First-principles data

Calculations on MnGeO4 in I4_1md, tetragonal with DFT (r2SCAN) yield a spin-spiral energy gain over the lowest collinear state of 2.6 meV per magnetic atom, a real-space periodicity of the spiral magnetic order of 12 Å, an angular deviation δθ from collinearity for the nearest twisted spin pair in the magnetic spiral of 44 deg and a spin-spiral rotation angle per unit length of 305 ° per nm.

With r2SCAN+U, we obtain for CoFeSc2GaO7 in Pmma, orthorhombic a spin-spiral energy gain over the lowest collinear state of 4.1 meV per magnetic atom, a real-space periodicity of the spiral magnetic order of 9 Å, an angular deviation δθ from collinearity for the nearest twisted spin pair in the magnetic spiral of 69 deg and a spin-spiral rotation angle per unit length of 418 ° per nm.